First-principles data

Task: estimate the RPBE-D3//r²SCAN+rVV10 result for (benzene)(1,3-cyclohexadiene)ruthenium adsorbed on Si(100)-(2×1), with one Cl on each dimer atom (not dissociated, surface concentration 0.85E14 cm-2) (remark: not checked against measurements; the gap nearly closes, so it's sensitive to the cell and method).
Answer: adsorption energy, defined as E(adsorbate/surface) − E(surface) − E(free adsorbate) -0.53 eV

Task: estimate the r²SCAN+rVV10 result for MeCHO adsorbed on bare monoclinic WO3(001) (not dissociated, surface concentration 0.92E14 cm-2).
Answer: adsorption energy, defined as E(adsorbate/surface) − E(surface) − E(free adsorbate) -1.31 eV

Q: What does vdW-DF2 give for (benzene)(1,3-cyclohexadiene)ruthenium adsorbed on W(110), with half a layer of O in threefold hollows (2×1) (not dissociated, surface concentration 0.88E14 cm-2) (remark: not checked against measurements; at best metastable, as a reacted form is lower in r2SCAN+rVV10)?
A: The adsorption energy, defined as E(adsorbate/surface) − E(surface) − E(free adsorbate) is -0.72 eV.

Q: What does optB88-vdW//rev-vdW-DF2 give for the CH<sub>2</sub>CHCHO adsorbate on Ru(0001) (remark: the same calculation in rev-vdW-DF2 missed its lab check)?
A: The energy of adsorption (negative = exothermic) is -2.28 eV and the ΔE<sub>f</sub> (vs. CH<sub>4</sub>(g), H<sub>2</sub>O(g), H<sub>2</sub>(g)) is 2.21 eV.

Q: What does HSE06-D3//r²SCAN+rVV10 give for H2O adsorbed on diamond(111), with one H on each top C atom (coverage 1.14 per nm², intact) (remark: not checked against measurements)?
A: The adsorption energy, defined as E(adsorbate/surface) − E(surface) − E(free adsorbate) is -0.11 eV.

Q: What does rev-vdW-DF2//r²SCAN+rVV10 give for HNMe2 adsorbed on dried amorphous SiO2, with strained, exposed Si and 1.4 free OH per nm² (not dissociated, surface concentration 0.69E14 cm-2) (remark: the same calculation in r2SCAN+rVV10 missed its lab check; one small patch, and a learned potential made the glass; the surface is metastable, as it has a lower form)?
A: The adsorption energy, defined as E(adsorbate/surface) − E(surface) − E(free adsorbate) is -1.88 eV.

Task: estimate the rev-vdW-DF2 result for CH3CCH adsorbed on Al/Sc-terminated Al3Sc(111) (remark: this method missed its lab check).
Answer: energy of adsorption (negative = exothermic) -2.22 eV and formation energy ΔE<sub>f</sub> with respect to gaseous CH<sub>4</sub> and H<sub>2</sub> 2.61 eV

Q: What does rev-vdW-DF2//r²SCAN+rVV10 give for OH adsorbed on the hydrogen-terminated Si<sub>0.5</sub>Ge<sub>0.5</sub>(100) surface with a (2×1) dimer reconstruction and a single H on each dimer atom (not dissociated, surface concentration 0.82E14 cm-2) (remark: not checked against measurements; one random arrangement of the alloy; a bond of the surface opens)?
A: The adsorption energy, defined as E(adsorbate/surface) − E(surface) − E(free adsorbate) is -2.88 eV.